Within LAK on r2SCAN geometries, an O atom (bonded to 1 In, 1 Ga and 1 Zn; 3.20 Å from the defect) at interstitial H (charge -1; as a hydroxyl; nearest metals Zn at 2.4 Å, Ga at 2.4 Å, Zn at 2.7 Å, In at 3.1 Å and In at 3.3 Å) in InGaZnO$_4$ with an amorphous structure (remark: such values missed their lab check; a learned potential made the glass; metals trap two of the electrons, and in HSE06 such forms are almost never as stable as charge +1; includes a lasting rearrangement of the glass) is found to have a ¹⁷O QCC (C_Q) of 4.17 MHz. Within LAK on r2SCAN geometries, an O atom (bonded to 3 Ga; 3.45 Å from the defect) at interstitial H (charge -1; as H on metal; nearest metals Ga at 1.5 Å, Ga at 3.0 Å, Ga at 3.1 Å, Ga at 3.1 Å and Ga at 3.2 Å) in amorphous Ga2O3 (remark: such values missed their lab check; a learned potential made the glass; usually not the lowest form at this charge) is found to have a ¹⁷O QCC (C_Q) of 6.05 MHz. An O atom (bonded to 3 Ga; 2.41 Å from the defect) at an O vacancy holding one H (charge +1; as H on metal; the missing O was bonded to 3 Ga; nearest metals Ga at 1.8 Å, Ga at 2.2 Å, Ga at 2.3 Å, Ga at 2.8 Å and Ga at 3.4 Å) in a-In-Ga-O (cation ratio In:Ga = 1:5) was studied in LAK on r2SCAN geometries (remark: such values missed their lab check; a learned potential made the glass), where its ¹⁷O QCC (C_Q) equals 5.35 MHz. An O atom (bonded to 1 In, 1 Ga and 2 Zn; 2.85 Å from the defect) at an O vacancy holding two H (charge +2; as one H on metal and a hydroxyl; the missing O was bonded to 2 In and 2 Zn; nearest metals Zn at 1.9 Å, In at 2.2 Å, In at 2.2 Å, Zn at 2.6 Å and Zn at 3.5 Å) in amorphous In-Ga-Zn oxide (In:Ga:Zn = 2:1:1) was studied in r²SCAN (remark: such values missed their lab check; a learned potential made the glass), where its ¹⁷O QCC (C_Q) equals -2.43 MHz and its η$_Q$ equals 0.88. An O atom (bonded to 3 In and 2 Zn; 2.60 Å from the defect) at an O vacancy holding two H (charge 0; as two H on metals; the missing O was bonded to 1 In and 3 Zn; nearest metals Zn at 2.1 Å, Zn at 2.1 Å, Zn at 2.3 Å, In at 2.3 Å and Zn at 3.2 Å) in a-In-Zn-O (cation ratio In:Zn = 1:3) was studied in LAK on r2SCAN geometries (remark: such values missed their lab check; a learned potential made the glass), where its ¹⁷O QCC (C_Q) equals -1.39 MHz. Within r²SCAN, an O atom (bonded to 2 Ga and 1 Zn at 1.86 to 2.01 Å) (the lower in coupling of 2 such) in amorphous In-Ga-Zn oxide (In:Ga:Zn = 2:2:1) (defect-free, quenched sample 1) (remark: such values missed their lab check; a learned potential made the glass) is found to have a ¹⁷O QCC (C_Q) of 5.32 MHz and a η$_Q$ of 0.46. An O atom (bonded to 1 In, 1 Ga and 2 Zn; 3.80 Å from the defect) at interstitial H (charge +1; as a hydroxyl; nearest metals Ga at 2.5 Å, In at 2.5 Å, In at 2.6 Å, Ga at 2.7 Å and In at 2.8 Å) in amorphous multicomponent oxide with In, Ga and Zn cations in a mole ratio of 4:2:3 was studied in LAK on r2SCAN geometries (remark: such values missed their lab check; a learned potential made the glass), where its ¹⁷O QCC (C_Q) equals -2.40 MHz. An O atom (bonded to 2 In and 1 Ga; 3.37 Å from the defect) at interstitial H (charge +1; as a hydroxyl; nearest metals Ga at 2.3 Å, Ga at 2.3 Å, Ga at 2.5 Å, Ga at 2.9 Å and In at 3.2 Å) in a-In-Ga-O (cation ratio In:Ga = 1:1) was studied in LAK on r2SCAN geometries (remark: such values missed their lab check; a learned potential made the glass; the sign means little, as η is near 1), where its ¹⁷O QCC (C_Q) equals 4.53 MHz.